orthorhombic ordered Si0.5Ge0.25Sn0.25 [Fmm2], +1% [001] uniaxial strain
functional: PBEsol
E_strain: 0.627 meV per atom
applied uniaxial stress (σ > 0 for tension): 0.858 GPa

L12 Pd3Cu
functional: r2SCAN
remark: without LO-TO splitting
maximum zone-center phonon frequency (no LO-TO splitting): 229 cm⁻¹

monoclinic InGaS2Te [Cc]
functional: r2SCAN+D3(BJ)
mean electronic dielectric constant ε_∞: 5.639
direction-averaged n(0): 2.375

trigonal PdO2 (palladium dioxide) [P-3m1], with the lattice vectors of NiO2
functional: r2SCAN+D3(BJ)
mean nearest-neighbour (NN) spacing: 1.964 Å
⟨d⟩ from the Pd site to its 6 NNs: 1.964 Å

tetragonal MnFe2Co [I4/mmm]
functional: r2SCAN
remark: doubtful: it relaxed to a cell whose proportions differ from the given one's by over 8%
volume: 12 Å³ per atom

tetragonal TiVAs [P4/nmm]
functional: PBEsol
remark: without LO-TO splitting
maximum zone-center phonon frequency (no LO-TO splitting): 320 cm⁻¹

rhombohedral CuScAl4O8 [R3m]
functional: LDA
computed energy gap: 1.4 eV

monoclinic RhPt5 [C2/m], +3.6% [100] uniaxial strain
functional: r2SCAN
density of states within about 0.2 eV of the Fermi energy: 1.803 states/eV per atom
E_strain: 10.42 meV per atom
applied uniaxial stress (σ > 0 for tension): 5.968 GPa

MgHgO2 [R-3m]
functional: WC
softest optical mode frequency at q = 0 (negative if unstable): 121.8 cm⁻¹

K2SiCl6 [Fm-3m]
functional: r2SCAN
remark: without LO-TO splitting
maximum zone-center phonon frequency (no LO-TO splitting): 412 cm⁻¹

tetragonal ordered Mg0.5Cd0.5Se [P-4m2], +1.5% (100) biaxial strain
functional: PBEsol
volume: 28 Å³ per atom

orthorhombic La2PdIrGa4 [Amm2]
functional: optB88-vdW
remark: doubtful: it includes the strain energy of another functional's geometry
enthalpy of formation: -0.7 eV atom⁻¹

orthorhombic CsAlSe2 [Ama2]
functional: r2SCAN
volume: 39 Å³ per atom

trigonal ordered Mg0.5Hg0.5Te [P3m1]
functional: PET-MAD-S 1.6 (machine-learned potential)
C44: 11.65 GPa
Hill-averaged Poisson ratio: 0.335
longitudinal acoustic velocity (polycrystalline average): 3.122 km/s
aggregate shear-wave velocity V_S: 1.555 km/s
θ_D from the mean sound velocity: 159.3 K

rhombohedral BaTiS3 (barium titanium sulfide) [R-3c]
functional: LDA
enthalpy of formation: -1.8 eV atom⁻¹

trigonal HfZrSnTe6 [P312]
functional: TASK
computed energy gap: 0.0 eV

rhombohedral BeCd4SSe4 [R3m]
functional: PBEsol
softest optical mode frequency at q = 0 (negative if unstable): 25.29 cm⁻¹

trigonal PbP [P-3m1]
functional: LDA
average band velocity magnitude at E_F: 7.714 10⁵ m/s

orthorhombic CsRb2AgF4 [Imm2]
functional: LDA
volume: 20 Å³ per atom

tetragonal Mg4Mn4Si3Ge [I4mm]
functional: PBEsol
remark: not the ground state
density of states within about 0.4 eV of the Fermi energy: 0.547 states/eV per atom
spin polarisation of the electronic states near the Fermi level: -9.41 %
maximum local spin moment: 1.802 Bohr magnetons

LiAuPbTe2 [P2/c]
functional: r2SCAN
directional harmonic mean hole mass ⟨1/m_h*⟩⁻¹: 0.420 m_0
highest Γ-point phonon frequency of the simulation cell: 223.3 cm⁻¹

cubic BaSrAgBi [F-43m], +4.5% (111) biaxial strain
functional: PET-OMAD-S (machine-learned potential)
E_strain: 22.44 meV per atom
avg. in-plane stress (+ = tension): 2.272 GPa

cubic ScZrRuCu [F-43m], with the lattice vectors of ScZrRuIr
functional: r2SCAN
remark: doubtful
average band velocity magnitude at E_F: 4.609 10⁵ m/s

triclinic In2P2S2Te5Se [P1], under uniaxial strain of +1% in the [010] direction, other dimensions fixed
functional: r2SCAN
softest optical mode frequency at q = 0 (negative if unstable): 29.15 cm⁻¹

monoclinic CuAl7 [C2/m]
functional: AM05
density of states within about 0.2 eV of the Fermi energy: 0.376 states/eV per atom

monoclinic Ta2Nb4AsP5 [Cm]
functional: rSCAN
remark: doubtful: it includes the strain energy of another functional's geometry
enthalpy of formation: -1.0 eV atom⁻¹

orthorhombic Sc2InAlN4 [Cmmm]
functional: rMS-RPBEl
enthalpy of formation: -1.0 eV atom⁻¹

trigonal Zr2Ru [P-3m1]
functional: PET-MAD-S 1.6 (machine-learned potential)
Hill shear modulus: 46.22 GPa
Young's modulus (Voigt–Reuss–Hill average): 123.5 GPa
C11: 182.7 GPa
C12: 100.5 GPa
C13: 102.5 GPa
C33: 157.6 GPa

tetragonal Ba2AuAlO4 [P4/mmm]
functional: rMGGAC
median optical excitation energy: 7.932 eV

Ni2Pt2Al [C2/m]
functional: vdW-DF-C09
density of states within about 0.2 eV of the Fermi energy: 1.141 states/eV per atom

trigonal AlB3P2As2 [P3m1], +2% (0001) biaxial strain
functional: r2SCAN
softest optical mode frequency at q = 0 (negative if unstable): 76.54 cm⁻¹

KLiBeTe2 [P3m1]
functional: LDA+U
remark: without LO-TO splitting
maximum zone-center phonon frequency (no LO-TO splitting): 472 cm⁻¹